DFT results

Crystal, Space group, System, Method, Remark, E_f [eV]
La3Ti4O12, Amm2, "neutral O vacancy (site 4 of 5), 38-atom cell, from the pure elements", SOGGA, doubtful: it includes the strain energy of another functional's geometry, 6.09
Y3Sn7, Cmmm, "neutral Sn vacancy (site 3 of 4), 30-atom cell, Y-rich", OFR2, doubtful: it includes the strain energy of another functional's geometry, 0.09
ordered In0.875Ga0.125P, Fmm2, "neutral antisite P on the In sublattice (site 2 of 3), pure-element reservoirs, 32-atom supercell", SevenNet-l3i5+D3(BJ) (machine-learned potential), -, 1.36
SrAu2ZnSn, I-4m2, "neutral antisite Sn on the Au sublattice, pure-element reservoirs, 25-atom supercell", hybrid DFT (HSE06), doubtful: it includes the strain energy of another functional's geometry, 0.35
La2Pt8P, Cm, "neutral Pt vacancy (site 1 of 5), pure-element reservoirs, 33-atom supercell", DFT (r2SCAN), -, 1.44
Na2MnSnSe4, P-4, "neutral interstitial Cu, pure-element reservoirs, 32-atom supercell", r²SCAN+rVV10, doubtful: it includes the strain energy of another functional's geometry, 1.16
Mo5RuIrAl, Pmm2, "neutral Ir vacancy, pure-element reservoirs, 32-atom supercell", SCAN+rVV10, doubtful: it includes the strain energy of another functional's geometry, 4.51
ordered Mg0.25Cd0.625Zn0.125S, Cm, "neutral native Mg interstitial, pure-element reservoirs, 32-atom supercell", PET-OMat-S (machine-learned potential), -, 1.56
La2Te5, Cmcm, "neutral native La interstitial, La-rich case, periodic cell with 28 atoms", optB88-vdW, doubtful: it includes the strain energy of another functional's geometry, 2.89
YHf5N6, C2/m, "neutral N vacancy (site 1 of 2), 36-atom cell, from the pure elements", DFT (r2SCAN), doubtful, 3.59
PdAu2Zn2, R-3m, "neutral antisite Au on the Zn sublattice, pure-element reservoirs, 35-atom supercell", OFR2, doubtful: it includes the strain energy of another functional's geometry, 0.63
La3SO3, R-3, "neutral S vacancy, pure-element reservoirs, 28-atom supercell", hybrid DFT (HSE06), -, 5.08
Au5Ag7, Pmm2, "neutral Ag vacancy (site 4 of 5), 36-atom cell, Ag-rich", DFT (LDA), doubtful: it includes the strain energy of another functional's geometry, 1.54
Cd5ZnSeTe5, Cm, "neutral Cu interstitial, 36-atom cell, from the pure elements", MACE-MPA-0 (machine-learned potential), -, 1.09
ordered YTlS0.5Se1.5, P3m1, "neutral S vacancy, pure-element reservoirs, 32-atom supercell", SevenNet-0 (machine-learned potential), -, 2.90
LaCu4Ga6, P-6m2, "neutral antisite La on the Cu sublattice (8-fold site), pure-element reservoirs, 33-atom supercell", DFT (r2SCAN), -, 2.11
Pb2Cd2SnSe5, C2/m, "neutral Sn-on-Se antisite (next to 6 Pb), 30-atom cell, from the pure elements", DFT-PBEsol, -, 2.51
Sb2Se, P-3m1, "neutral interstitial B, Sb-rich case, periodic cell with 36 atoms", HSE06+D3(BJ), doubtful: it includes the strain energy of another functional's geometry, 2.08
K2MgC2O6, R-3m, "neutral C vacancy, pure-element reservoirs, 44-atom supercell", r²SCAN+D4, -, 10.39
Co2Ni3Cu2, I4mm, "neutral Cu vacancy (next to 8 Cu and 4 Ni), 35-atom cell, from the pure elements", PET-OMat-S (machine-learned potential), -, 1.21
SrO4Cl2, -, "neutral Sr vacancy in a sheet, pure-element reservoirs, 28-atom supercell", WC, -, 8.78
Al3N2As, P3m1, "neutral N vacancy (site 1 of 4), pure-element reservoirs, 48-atom supercell", MS-B86bl, doubtful: it includes the strain energy of another functional's geometry, 2.85
CaCuSb, P63/mmc, "neutral Sb vacancy, pure-element reservoirs, 24-atom supercell", hybrid DFT (HSE06), doubtful: it includes the strain energy of another functional's geometry, 3.72
ScMnAlS4, Imma, "neutral Sc vacancy, 28-atom cell, from the pure elements", SCAN+rVV10, doubtful: it includes the strain energy of another functional's geometry, 7.31
FeAg3F7, Cmmm, "neutral Ag vacancy (8-fold site), 33-atom cell, from the pure elements", r²SCAN+rVV10, not the ground state, 1.08
TiRuO3, R-3, "neutral Ru vacancy, pure-element reservoirs, 40-atom supercell", DFT-PBEsol, -, -1.71
Hf10PtSb5, C2, "neutral interstitial H, pure-element reservoirs, 32-atom supercell", DFT (r2SCAN), -, -0.70
La3Rh4Ga2, C2/m, "neutral native La interstitial, pure-element reservoirs, 27-atom supercell", hybrid DFT (HSE06), doubtful: it includes the strain energy of another functional's geometry, 2.10
Y3Sc2, R-3m, "neutral Sc vacancy, Y-rich case, periodic cell with 35 atoms", DFT (r2SCAN), -, 1.96
Ta8Mo, I4/mmm, "neutral interstitial N, pure-element reservoirs, 27-atom supercell", hybrid DFT (HSE06), doubtful: it includes the strain energy of another functional's geometry, -3.07
CaAg3Ga2, P6/mmm, "neutral interstitial N, pure-element reservoirs, 36-atom supercell", PET-MAD-S 1.6 (machine-learned potential), -, 0.48
IrGe2, C2/m, "neutral Ge vacancy (site 3 of 3), Ge-rich case, periodic cell with 36 atoms", DFT-PBEsol, -, 2.19